Calculated properties

At the PET-MAD (a learned potential) level, a (10-15) grain boundary in ruthenium with sulfur replacing the host atom at the more open site shows a segregation energy normalised per defect of -0.451 eV, a γ_GB of 1.44 J/m^2 and an excess free volume of 0.672 Å.